Simulation summary

HSE06 ΔSCF on r2SCAN geometries run on amorphous In-Ga-Zn oxide (In:Ga:Zn = 3:1:2), metal atom (of those within 4 Å) whose 1s level changes most at an O vacancy (charge +2) (remark: not checked against measurements; a learned potential made the glass; some sites aren't minima in HSE06; some sites include a lasting rearrangement of the glass) finished: site-to-site variation (1σ) in the In 3d core-level shift across the 17 sites where the atom in question is In = 0.24 eV